Simulation summary

| Formula | Space group | Case | Theory | Closest He-Ni contact [Å] | Closest He-Al contact [Å] | Distance from He to the nearest ideal Ni lattice site [Å] |
|---|---|---|---|---|---|---|
| NiAl | Pm-3m | interstitial He, most stable site, He next to 1 Ni and 1 Al | r²SCAN | 1.65 | 1.73 | 1.10 |